Calculated properties

According to r2SCAN, from the optical spectrum, La2YO4 (Fd-3m, cubic) has a Drude plasma frequency of 1.70 eV.